DFT results

[r2SCAN meta-GGA] amorphous oxide of In and Zn in the atomic ratio 5:1, O atom (bonded to 3 In; 3.15 Å from the defect) at an O vacancy (charge +2; the missing O was bonded to 3 In; nearest metals In at 2.3 Å, In at 2.5 Å, In at 3.2 Å, In at 3.6 Å and In at 3.7 Å) (remark: such values missed their lab check; a learned potential made the glass; includes a lasting rearrangement of the glass): ¹⁷O quadrupolar coupling constant C_Q = 5.09 MHz, asymmetry parameter of the nuclear quadrupole interaction = 0.36
[LAK on r2SCAN geometries] a-InGaZnO (In:Ga:Zn = 1:3:6), O atom (bonded to 2 Ga and 1 Zn; 3.95 Å from the defect) at an O vacancy with one H 2.3 Å away (charge -1; as H on metal; the missing O was bonded to 1 Ga and 3 Zn; the metals nearest to the vacant site are Ga at 1.5 Å, Zn at 1.7 Å, Zn at 1.7 Å, Zn at 2.6 Å and In at 3.4 Å) (remark: such values missed their lab check; a learned potential made the glass; metals trap two of the electrons, and in HSE06 such forms are almost never as stable as charge +1): ¹⁷O quadrupolar coupling constant C_Q = 4.29 MHz